Computed values

[DFT-PBEsol] tetragonal Ge4Si3 (No. 119), neutral Si vacancy defect (VSi) (site 3 of 3), Si-rich limit, 28-atom supercell: formation energy E_f = 2.53 eV